Calculated properties

Formula & Space group & Case & observed & Method & Remark & Result \\
\hline
HfZrO4 & Pc & vacancy of O next to interstitial H, on the O site with 1 Hf + 2 Zr neighbours at a mean 2.11 Å, net spin 0 μB at charge -1 and 1 μB at charge -2, in a metastable form at charge -1 & - & HISS & this method missed its lab check & (-1/-2) thermodynamic transition level above the valence band edge 5.78 eV; (-1/-2) thermodynamic transition level below the conduction band edge 0.71 eV \\
Zn4SeS3 & P-43m & P in an interstitial position, ordered alloy & - & G0W0@r²SCAN + r²SCAN relaxation energies & a lower state may be missing; an unsure finite-size correction; a charge may not be stable; the host's gap may be too narrow; not converged with the cell's size; not checked against measurements & (+3/+2) thermodynamic transition level above the valence band edge 0.71 eV \\
InAl7N8 & Cm & Ir atom occupying an In lattice site, ordered alloy & - & DD-RSH-CAM & spin-orbit coupling matters here, and is left out; less sure for a partly filled d or f shell & (-1/-2) thermodynamic transition level above the valence band edge 4.82 eV; (-1/-2) thermodynamic transition level below the conduction band edge 0.40 eV \\
self-trapped holes (a peroxide at charge +2) in amorphous In-Ga-Zn oxide (In:Ga:Zn = 2:1:2) & - & mean over sites at the top of the valence band & - & r2SCAN & a learned potential made the glass; not checked against measurements, and a related check on crystals missed & (+2/0) thermodynamic transition level above the valence band edge -0.07 eV \\
an extra Sn atom in hydrogenated amorphous silicon, with 10% H & - & mean over cells' lowest sites & - & r2SCAN & not checked against measurements; a learned potential made the glass; a charge between them is left out, as it didn't stay on the guest & (+2/0) thermodynamic transition level above the valence band edge 0.25 eV \\
zinc-blende InP & F-43m & As on In's site, net spin 0 μB at charge +2 and 1 μB at charge +1 & - & HSE06 & - & (+2/+1) thermodynamic transition level above the valence band edge 0.63 eV; (+2/+1) thermodynamic transition level below the conduction band edge 0.72 eV \\
monoclinic ZrO2 & - & defect pair of a Ge atom occupying a Zr lattice site and a C atom occupying an O lattice site, lowest-energy structure taken separately for each charge & - & r2SCAN & its two charges lie on unlike sites or axes; not checked against measurements & (+2/-2) thermodynamic transition level above the valence band edge 2.53 eV; linear pressure coefficient of ε(+2/-2) − E_VBM 5 meV/GPa; pressure coefficient of the (+2/-2) transition level relative to the conduction band, as depth below the CBM -4 meV/GPa \\
isolated boron adatom on an unsupported 2H-MoTe2 monolayer & - & - & - & dielectric-dependent range-separated hybrid r²SCAN & the same atoms are lower as another defect; such values missed their lab check & (+1/0) thermodynamic transition level above the valence band edge 0.93 eV; (+1/0) thermodynamic transition level below the conduction band edge 0.97 eV; ε(+1/0) vs. vacuum -4.47 eV; (0/-1) thermodynamic transition level above the valence band edge 1.60 eV; (0/-1) thermodynamic transition level below the conduction band edge 0.30 eV; ε(0/-1) vs. vacuum -3.80 eV \\
Aurivillius-phase SrBi2Ta2O9 & Cmc21 & Ce atom occupying a Ta lattice site & - & r²SCAN with HSE06 band edges & less sure for a partly filled d or f shell; the host's gap is unsure; not checked against measurements & (+1/-1) thermodynamic transition level above the valence band edge 1.05 eV; (+1/-1) thermodynamic transition level below the conduction band edge 2.72 eV \\
AlSb & F-43m & Se on Sb's site & AlSb (F-43m): defect level below the conduction band = 0.147 eV (for Se, donor) & G0W0@r²SCAN + r²SCAN+rVV10 relaxation energies & spin-orbit coupling matters here, and is left out; not converged with the cell's size; not checked against measurements & (+1/0) thermodynamic transition level above the valence band edge 1.70 eV \\
interstitial Mo inside the layer in free-standing monolayer MoSi2N4 & - & - & - & r²SCAN+rVV10 with spin–orbit coupling & the same atoms are lower as another defect; such values missed their lab check & (+1/0) thermodynamic transition level above the valence band edge 0.47 eV; (+1/0) thermodynamic transition level below the conduction band edge 1.43 eV; ε(+1/0) vs. vacuum -5.00 eV; (0/-1) thermodynamic transition level above the valence band edge 2.21 eV; (0/-1) thermodynamic transition level below the conduction band edge -0.31 eV; ε(0/-1) vs. vacuum -3.26 eV \\
tetragonal rutile SnO2 & - & defect pair of a Nb atom occupying a Sn lattice site and a Ga atom occupying a Sn lattice site, lowest-energy structure taken separately for each charge & - & DD-r²SCAN & not checked against measurements & (+1/0) thermodynamic transition level above the valence band edge 0.96 eV; linear pressure coefficient of ε(+1/0) − E_VBM -8 meV/GPa; pressure coefficient of the (+1/0) transition level relative to the conduction band, as depth below the CBM 62 meV/GPa \\